Computed values

When n = 2 Ruddlesden–Popper Sr3Ti2O7 (under biaxial strain of +1% in the (001) plane) is calculated with DFT-PBE, the lattice constant a is 3.974 Å, the lattice constant c is 20.33 Å, the density is 4.867 g/cm³, the mean distance to the nearest neighbour is 2.126 Å, the shortest distance from O to its first shell of neighbours is 1.952 Å and the longest distance from O to its first shell of neighbours is 1.992 Å. Experimentally, unstrained Sr3Ti2O7 (Ruddlesden-Popper n=2, I4/mmm) has a = 3.9 Å.